{"formula": "initially clean Cu(111) with 9.1 F atoms added per nm²", "case": "recoil ejection of Cu from the surface, Cu given momentum along the outward surface normal, 9 Cu-Cu and 2 Cu-F bonds to the rest of the surface, Δz = 1.33 Å below the highest atom, 0.66 nm² cell, 0 K", "xc": "DFT (r2SCAN)", "mean length of its Cu-Cu bonds to the surface (before the kick) [Å]": 2.55, "mean length of its Cu-F bonds to the surface (before the kick) [Å]": 2.12, "Bader charge of the kicked Cu (before the kick) [e]": 0.37, "mean Bader charge of the Cu bonded to it (before the kick) [e]": 0.20, "mean Bader charge of the F bonded to it (before the kick) [e]": -0.67}